Calculated properties

Task: estimate the DFT (PBEsol) result for TaNb3C4 (Pm-3m).
Answer: E_f -0.66 eV/atom

Q: What does DFT (PBEsol) give for Ti2CrRu (Fm-3m, #225)?
A: The E_f is -0.33 eV/atom.

Q: What does PET-MAD-S 1.6 (machine-learned potential) give for V2Re2Mo3 (C2/m, #12)?
A: The E_f is -0.16 eV/atom.

Q: What does rev-vdW-DF2 give for CuAgC8P6 (Cm)?
A: The E_f is 0.90 eV/atom.

Task: estimate the DFT (PBEsol) result for Ni3Pt9Al4 (Amm2, #38).
Answer: E_f -0.68 eV/atom

Q: What does vdW-DF-C09 give for NbMn8Co3 (P3m1, #156) (remark: doubtful: it includes the strain energy of another functional's geometry)?
A: The E_f is 0.05 eV/atom.

Task: estimate the DFT (PBEsol) result for Na2InBiI6 (R3, #146).
Answer: E_f -0.94 eV/atom

Q: What does MACE-MPA-0 (machine-learned potential) give for MgBe3SeTe3 (Amm2)?
A: The E_f is -0.46 eV/atom.